Computed values

Q: What does r²SCAN+U give for grattarolaite (Fe3O3(PO4))?
A: The modulus of rigidity (G) is 54 GPa and the Young's modulus is 145 GPa.

Task: estimate the DFT (r2SCAN) result for orthorhombic BiAlO3 (Pcca, orthorhombic).
Answer: modulus of rigidity (G) 53 GPa and Young's modulus 135 GPa

Q: What does DFT (r2SCAN) give for MgSc2Se4 spinel?
A: The modulus of rigidity (G) is 23 GPa and the Young's modulus is 63 GPa.

Task: estimate the DFT (r2SCAN) result for monoclinic Ni2Ru (C2/m, monoclinic).
Answer: modulus of rigidity (G) 116 GPa and Young's modulus 300 GPa

Task: estimate the DFT (r2SCAN) result for hexagonal Zr5Pb3S (P6_3/mcm, hexagonal).
Answer: modulus of rigidity (G) 64 GPa and Young's modulus 162 GPa

Task: estimate the DFT (r2SCAN) result for tetragonal MnCuAl2 (I4/mmm, tetragonal).
Answer: modulus of rigidity (G) 47 GPa and Young's modulus 124 GPa

Task: estimate the r²SCAN+U result for spinel CoCr2O4.
Answer: modulus of rigidity (G) 83 GPa and Young's modulus 217 GPa

Q: What does DFT (r2SCAN) give for orthorhombic ZrNbP (Pnma, orthorhombic)?
A: The modulus of rigidity (G) is 107 GPa and the Young's modulus is 267 GPa.

Q: What does DFT (r2SCAN) give for monoclinic Ca3UO6 (P2_1/c, monoclinic)?
A: The modulus of rigidity (G) is 53 GPa and the Young's modulus is 137 GPa.

Task: estimate the DFT (r2SCAN) result for tetragonal PaSnSb (I4/mmm, tetragonal).
Answer: modulus of rigidity (G) 45 GPa and Young's modulus 116 GPa

Q: What does r²SCAN+rVV10 give for monoclinic Ag2CdSiSe3S (Cm, monoclinic)?
A: The modulus of rigidity (G) is 14 GPa and the Young's modulus is 38 GPa.

Task: estimate the DFT (r2SCAN) result for perovskite-type LuRh3B.
Answer: modulus of rigidity (G) 100 GPa and Young's modulus 259 GPa

Task: estimate the r²SCAN+U result for orthorhombic perovskite ScCrO3.
Answer: modulus of rigidity (G) 107 GPa and Young's modulus 275 GPa

Q: What does r²SCAN+rVV10 give for rhombohedral Ga3O3(AsO4) (R3m, rhombohedral)?
A: The modulus of rigidity (G) is 66 GPa and the Young's modulus is 175 GPa.

Q: What does DFT (r2SCAN) give for rhombohedral Ti2Ta2In (R-3m, rhombohedral)?
A: The modulus of rigidity (G) is 30 GPa and the Young's modulus is 84 GPa.

Q: What does DFT (r2SCAN) give for monoclinic Mn4FeC2 (C2, monoclinic)?
A: The modulus of rigidity (G) is 82 GPa and the Young's modulus is 203 GPa.